We ran HSE06+D3 on CdBr2 [R-3m] and found that its m_e* is 0.29 m0.

When Li3CuCl4 [R3m] is calculated with PBEsol, the m_e* is 0.43 m0.

When Al₄GaSb₃Se₃ [Pmm2] is calculated with r²SCAN, the m_e* is 0.22 m0.

We ran r²SCAN+rVV10 on BaSrW₂O₈ [I-4m2] and found that its m_e* is 1.03 m0.